Simulation summary

Formula, System, Theory, Remark, Isotropic ⁹¹Zr hyperfine coupling a [MHz]
monoclinic ZrO2, "(Ga(Zr) + V(O)) complex, charge -2, spin 1/2, on the O site with 3 Zr at a mean 2.09 Å, about C1 symmetry, nucleus: Zr with 7 O at 2.09 to 2.27 Å, 3.36 Å from the atom with the most spin", r²SCAN on HSE06 geometries, "hardly checked against measurements for such a metal; much of the isotropic part may be the PAW potential's error; the isotropic part is numerically unsure by about 3 MHz; the orbital term is left out, and may be large; the isotropic part lacks core polarization; in a test radical the isotropic part was over 25% off the all-electron value", 15.7